## scheelite calcium tungstate, at 6 GPa
DFT-r2SCAN results
calculated energy gap: 4.57 eV